Calculated properties

Formula & Space group & Method & Cell volume per atom [Å³ per atom] \\
\hline
SnPtS4 & C2/m & PBE+D3(BJ) & 20.4 \\